formula & space group & system & theory & result \\
\hline
V2Fe3C2 & C2/c & - & PBE & largest single-site spin moment (m$_{max}$) 1.310 Bohr magnetons \\
GeSi2N4 & Imma & -0.8% biaxial strain in the (001) plane & PBE & strain energy E$_s$ 1.950 meV per atom; half-trace of the in-plane stress tensor (compression negative) -4.183 GPa \\